DFT results

According to DFT (r2SCAN), cubic titanium(III) nitride (TiN) (space group No. 225) ([221] tensile deformation with full transverse and shear relaxation) (remark: past the first instability in r2SCAN) has a volume change at 15% tensile strain of 8.4 %, a volume change at 17.5% tensile strain of 9.9 %, a volume change at 20% tensile strain of 11.3 %, a volume change at 22.5% tensile strain of 12.8 %, a volume change at 25% tensile strain of 14.6 % and a volume change at 27.5% tensile strain of 16.5 %.

At the DFT (r2SCAN) level, cubic elemental silicon (Si) (space group No. 227) (under [110] uniaxial compressive stress) shows a (V − V<sub>0</sub>)/V<sub>0</sub> at 12% strain in compression of -7.6 %, a (V − V<sub>0</sub>)/V<sub>0</sub> at 14% strain in compression of -8.9 %, a (V − V<sub>0</sub>)/V<sub>0</sub> at 15% strain in compression of -9.3 % and a (V − V<sub>0</sub>)/V<sub>0</sub> at 16% strain in compression of -9.7 %.

According to DFT (r2SCAN), cubic copper (Cu) (space group No. 225) (under isotropic tensile stress) has an engineering volume strain ε<sub>V</sub> at a direction-averaged linear strain of 0.8% of 2.4 %, an engineering volume strain ε<sub>V</sub> at a direction-averaged linear strain of 2% of 6.1 %, an engineering volume strain ε<sub>V</sub> at a direction-averaged linear strain of 4% of 12.5 %, an engineering volume strain ε<sub>V</sub> at a direction-averaged linear strain of 6% of 19.1 %, an engineering volume strain ε<sub>V</sub> at a direction-averaged linear strain of 8% of 26.0 % and an engineering volume strain ε<sub>V</sub> at a direction-averaged linear strain of 10% of 33.1 %.

According to DFT (r2SCAN), WSi2 (space group I4/mmm) (C11b structure, in shear on (010) along [100], other stresses relaxed) (remark: past the first instability in r2SCAN) has a volumetric strain at a shear strain of 17.5% of 3.3 %, a volumetric strain at a shear strain of 21% of 4.7 %, a volumetric strain at a shear strain of 24.5% of 6.2 %, a volumetric strain at a shear strain of 28% of 7.8 %, a volumetric strain at a shear strain of 29.8% of 8.7 % and a volumetric strain at a shear strain of 31.5% of 9.2 %.

At the DFT (r2SCAN) level, rhombohedral lithium metaniobate (LiNbO<sub>3</sub>) (space group No. 161) (LiNbO<sub>3</sub>-type, (11-20)[1-100] shear, other stress components relaxed) shows a volumetric strain at a shear strain of 17.5% of 2.7 %, a volumetric strain at a shear strain of 19.2% of 3.7 % and a volumetric strain at a shear strain of 21% of 6.3 %.

According to DFT (r2SCAN), an ordered substitutional alloy with B occupying 1/8 of the Al sites in aluminium nitride (AlN) (space group No. 186) (wurtzite-type, uncharged Al<sub>7</sub>BN<sub>8</sub> cell in space group P3m1, [0001] tensile loading with all other stresses relaxed to zero) has a volume change at 8.8% tensile strain of 6.0 %.

At the DFT (r2SCAN) level, an ordered substitutional alloy with Sc occupying 1/4 of the Ga sites in gallium mononitride (GaN) (space group No. 186) (wurtzite-type, uncharged Ga<sub>3</sub>ScN<sub>4</sub> cell in space group P3m1 with full (0001) monolayers of Sc, [0001] tensile loading with all other stresses relaxed to zero) shows a volume change at 1% tensile strain of 0.5 %, a volume change at 2.5% tensile strain of 1.3 %, a volume change at 5% tensile strain of 2.8 %, a volume change at 7.5% tensile strain of 4.5 %, a volume change at 10% tensile strain of 6.3 % and a volume change at 12.5% tensile strain of 8.4 %.

According to DFT (r2SCAN), an ordered substitutional alloy with Sc occupying 1/8 of the In sites in indium monophosphide (InP) (space group No. 216) (In<sub>7</sub>ScP<sub>8</sub> (F-43m), uncharged cell, stretched in the [111] direction with all other strains free to relax) has a volume change at 1% tensile strain of 0.5 %, a volume change at 2.5% tensile strain of 1.2 %, a volume change at 5% tensile strain of 2.5 %, a volume change at 7.5% tensile strain of 3.9 %, a volume change at 10% tensile strain of 5.4 % and a volume change at 12.5% tensile strain of 7.1 %.

According to DFT (r2SCAN), GaAs (space group F-43m) (under a constant hydrostatic tension of 2 GPa, in tension along [100], other stresses relaxed, stress and strain counted from the hydrostatic state) has a volume change at 30% tensile strain of 19.9 %, a volume change at 32.5% tensile strain of 21.6 %, a volume change at 35% tensile strain of 22.8 % and a volume change at 37.5% tensile strain of 22.8 %.

According to DFT (r2SCAN), hexagonal tantalum(III) nitride (TaN) (space group No. 187) (WC structure, uniaxial tensile stress along [2-1-10] superimposed on a constant 8 GPa hydrostatic pressure, stress and strain measured from the pressurized state) has a volume change at 15% tensile strain of 8.3 %, a volume change at 17.5% tensile strain of 9.5 %, a volume change at 20% tensile strain of 10.6 %, a volume change at 22.5% tensile strain of 11.2 %, a volume change at 25% tensile strain of 11.5 % and a volume change at 26.2% tensile strain of 11.8 %.